First-principles data

ZrRuP2 (Cmcm); r²SCAN+rVV10; cell volume per atom: 15.7 Å³/atom
O$_{5}$RuSr (P4/nmm); r²SCAN; cell volume per atom: 15.5 Å³/atom
B$_{3}$Nb$_{5}$ (P$\bar{1}$); r²SCAN; computed bandgap: 0.00 eV
Ho$_{2}$O$_{12}$S$_{3}$ (P2/c); HSE06 (remark: 4f levels left out); computed bandgap: 7.14 eV
niobium(II) oxide (Pm$\bar{3}$m), (100) slab; r²SCAN; surface energy: 1.67 J/m^2
B$_{2}$Co$_{3}$ (P$\bar{1}$); r²SCAN; total magnetic moment per atom: 0.56 μB per atom
CdFe$_{2}$Te$_{4}$ (P2$_{1}$); r²SCAN; bulk modulus: 22 GPa
CsK2LiGe3Si (Pnma), (001) surface; r²SCAN; surface energy: 0.24 J/m^2